Simulation summary

formula; case; method; Bader charge of the Sn atom (defect charge 0) [e]; Bader charge of the Sn atom (defect charge -1) [e]
alpha-dibismuth tritelluride; tin replacing bismuth (SnBi); r²SCAN+rVV10; 0.71; 0.65